First-principles data

When BaCr2Sb2S [P4/mmm] is calculated with PBE, the net magnetization is 1.17 μ_B/atom.